DFT results

HSE06 on r2SCAN+rVV10 geometries run on Ce-doped polar orthorhombic Hf₀.₅Zr₀.₅O₂ (Pca2₁) with Ce on 6.25% of cation sites, (001) film, -3% biaxial strain, Hf₁₅Zr₁₅Ce₂O₆₄ SQS cell, homogeneous polarization switching via the tetragonal phase finished: calculated Eg (at the transition state) = 4.29 eV